Simulation summary

formula & case & method & remark & result \\
\hline
amorphous mixed oxide of indium, gallium and zinc in the atomic proportions 2:1:2 & O atom (bonded to 1 In, 1 Ga and 2 Zn; 3.20 Å from the defect) at an O vacancy (charge 0; the missing O was bonded to 2 Ga and 1 Zn; nearest metals Ga at 1.3 Å, Zn at 1.9 Å, Ga at 2.7 Å, Zn at 2.8 Å and In at 3.4 Å) & r²SCAN & not checked against measurements; a learned potential made the glass; includes a lasting rearrangement of the glass; with the core hole its sign may differ & initial-state O 1s core-level binding energy shift relative to the O average in the defect-free film 0.26 eV; initial-state O 1s core-level shift (CLS) from the same atom's binding energy in the pristine structure -0.07 eV \\
3C-carborundum & Pt on the Si site (PtSi), μ_tot(q = 0) = 2 μB, μ_tot(q = -1) = 3 μB & HISS & the spin is unsure; the carrier changes its orbital on the way; such barriers missed their lab check, and real ones can be far lower & Eb,n (classical, CC diagram, q = 0 before capture) 0.14 eV; Marcus electron-capture barrier, q = 0 0.17 eV; Marcus barrier height for hole trapping at the defect with charge -1 2.09 eV \\